First-principles data

Within HSE06@PBE, the (001) face of GeSiO<sub>4</sub> (space group P2<sub>1</sub>/c, monoclinic) (9.4 Å film) is found to have a theoretical energy gap of 4.6 eV.